Simulation summary

| Formula | Symmetry | Theory | Compression modulus [GPa] |
|---|---|---|---|
| Hf4S5Se2Te | Cm | PET-MAD-S 1.6 (machine-learned potential) | 44 |
| AlInScN3 | P3m1 | PET-MAD-S 1.6 (machine-learned potential) | 217 |
| LuNbO4 | P21 | PBE | 157 |
| CuAu-ordered GaAlAs2 | - | PBEsol | 72 |